First-principles data

## hercynite (iron(II) aluminate), (3 1 1) surface
r²SCAN results
remark: may be polar
surface energy: 1.61 J/m²

## Zr<sub>2</sub>Nb<sub>2</sub>C<sub>3</sub> in C2/m, (3 1 -1) surface
r²SCAN results
surface energy: 2.03 J/m²

## Ca<sub>2</sub>Al<sub>7</sub> in R-3m, (10-14) surface
r²SCAN results
surface energy: 0.91 J/m²

## Sr<sub>2</sub>BeO<sub>3</sub> in C2/c, (0 1 0) surface
r2SCAN+rVV10 results
surface energy: 1.01 J/m²

## K<sub>3</sub>GaS<sub>3</sub> in P2<sub>1</sub>/c, (0 1 2) surface, another cut
r²SCAN results
surface energy: 0.30 J/m²

## WC-type NbN in P-6m2, (20-21) surface
r2SCAN+rVV10 results
surface energy: 3.30 J/m²

## Sr<sub>5</sub>Bi<sub>3</sub> in P6<sub>3</sub>/mcm, (11-22) surface
r²SCAN results
surface energy: 0.55 J/m²

## Cd2ZnSe3 in Imm2, (130) surface
r²SCAN results
surface energy: 0.49 J/m²

## Zr<sub>2</sub>AlN in P6<sub>3</sub>/mmc, (10-11) surface
r²SCAN results
surface energy: 1.74 J/m²

## La<sub>3</sub>PdCu<sub>3</sub> in Imm2, (0 0 1) surface
r²SCAN results
surface energy: 0.62 J/m²

## CoNi3Si4 in Pm, (111) surface, no spin
r²SCAN results
surface energy: 1.99 J/m²

## Co<sub>3</sub>Ga<sub>2</sub> in P4/mmm, (1 0 5) surface
r²SCAN results
surface energy: 1.71 J/m²

## Sc<sub>2</sub>Tc<sub>3</sub>Si<sub>4</sub> in P2<sub>1</sub>/c, (1 0 -2) surface
r²SCAN results
surface energy: 2.00 J/m²

## ordered AgCd<sub>0.5</sub>Zn<sub>1.5</sub>GaS<sub>4</sub> in P1, (0 1 0) surface
r²SCAN results
surface energy: 0.43 J/m²

## Li<sub>3</sub>GdP<sub>2</sub> in P-3m1, (01-13) surface
r²SCAN results
surface energy: 0.86 J/m²

## TlCu<sub>2</sub>O<sub>2</sub> in Imma, (0 1 1) surface
r²SCAN results
remark: may be polar
surface energy: 0.72 J/m²

## ordered Zn<sub>2</sub>Sn<sub>0.125</sub>Si<sub>0.875</sub>O<sub>5</sub> in Cm, (2 2 -1) surface
r²SCAN results
surface energy: 0.68 J/m²

## ZnSc<sub>4</sub>N<sub>3</sub> in P6<sub>3</sub>/mmc, (10-11) surface
r²SCAN results
surface energy: 1.49 J/m²

## pyrochlore lutetium dititanate, (1 1 1) surface
r²SCAN results
surface energy: 1.30 J/m²

## YIrSi<sub>3</sub> in I4mm, (1 0 1) surface
r²SCAN results
surface energy: 1.38 J/m²

## Fe<sub>5</sub>Co<sub>4</sub>Ge in R-3m, (11-20) surface
r²SCAN results
surface energy: 2.44 J/m²

## Ag<sub>4</sub>SnSe<sub>5</sub> in P-1, (0 0 1) surface
r2SCAN+rVV10 results
surface energy: 0.36 J/m²

## eta-Nb<sub>3</sub>Fe<sub>3</sub>N, (1 0 0) surface
r²SCAN results
surface energy: 2.90 J/m²

## Nb<sub>5</sub>N<sub>6</sub> in P6<sub>3</sub>/mcm, (11-23) surface
r²SCAN results
surface energy: 2.14 J/m²